First-principles data

| crystal | case | functional | remark | S 2p3/2 core-level binding energy (CLBE, from the surface's pre-adsorption vacuum level, aligned to one measured peak) [eV] | S 2p3/2 BE shift from the substrate signal [eV] |
|---|---|---|---|---|---|
| bare zinc-blende ZnS(110) | surface S atom (bonded to 3 O of the adsorbate; 1.1 Å above the adsorbate-free surface's top heavy atom) beside reacted O3 (split into 3 × O (on S and Zn)), coverage = 0.82/nm2 | PBEsol ΔSCF on r²SCAN+rVV10 geometries | its lab check passed, but had no case like this; other products may be lower | 171.83 | 4.66 |